r2SCAN gives Co2Fe7 [P-31m] (remark: doubtful: the cells may be in different spin or electronic states, so their differences needn't come from the stated change) a lowest Γ-point phonon frequency excluding acoustic modes (imaginary reported as negative) of 150.9 cm-1.
HSE06 predicts that yttrium scandium nitride (Y₂Sc₃N₅) [C2/m] has a lattice constant a of 10.91 Å, a lattice parameter b of 3.296 Å, a unit-cell parameter c of 8.089 Å, a mass density of 5.027 g cm⁻³, a mean nearest-neighbor separation of 2.250 Å and a β (conventional cell) of 119.6 deg.